First-principles data

compound; symmetry; system; theory; remark; formation energy [eV]
Hg5ZnTe6; P3m1; neutral Hg vacancy (VHg) (site 4 of 5), 48-site supercell, all Δμ = 0 relative to the elemental phases; r2SCAN; -; 1.39
CaY2HfP4; P2/m; neutral Y vacancy (VY) (site 2 of 2), 32-site supercell, all Δμ = 0 relative to the elemental phases; PBEsol; -; 7.15
Mg3Zn3S5Se; Cm; neutral S vacancy (site 2 of 3), 36-atom cell, from the pure elements; r2SCAN; -; 4.36
Ca4RhAg3; R-3m; neutral Ca vacancy (VCa) (next to 5 Ag, 6 Ca and 3 Rh), 32-site supercell, all Δμ = 0 relative to the elemental phases; PBEsol; doubtful; 1.44
V4CrCo; P4/mmm; neutral O interstitial (O_i), 24-site supercell, all Δμ = 0 relative to the elemental phases; PBEsol; -; -2.42
Zr3PbO8; I-42m; neutral O vacancy (VO) (3-fold site), 24-site supercell, all Δμ = 0 relative to the elemental phases; SCAN+rVV10; doubtful: it includes the strain energy of another functional's geometry; 2.51
V13Pd3; Amm2; neutral V vacancy (site 4 of 7), 32-atom cell, V-rich; HSE06; doubtful: it includes the strain energy of another functional's geometry; 3.13
Sr2LuBiO6; C2/m; neutral antisite Bi on the Sr sublattice (BiSr), 30-site supercell, all Δμ = 0 relative to the elemental phases; r2SCAN+D4; -; 5.04
Ag2Te2Se; P-1; neutral H interstitial (H_i), 30-site supercell, all Δμ = 0 relative to the elemental phases; optB88-vdW; doubtful: it includes the strain energy of another functional's geometry; 0.59
FeCo4Al3; P4/mmm; neutral Fe vacancy (VFe), 32-site supercell, all Δμ = 0 relative to the elemental phases; MACE-MPA-0 (machine-learned potential); -; 2.04
AgCuTl2Cl6; I4/mmm; neutral antisite Tl on the Cl sublattice (TlCl) (site 1 of 2), 30-site supercell, all Δμ = 0 relative to the elemental phases; r2SCAN+SOC; doubtful: it includes the strain energy of another functional's geometry; 0.26
WMo5N3; P3m1; neutral Mo vacancy (VMo) (site 1 of 5), 36-site supercell, all Δμ = 0 relative to the elemental phases; BEEF-vdW; doubtful: it includes the strain energy of another functional's geometry; 2.02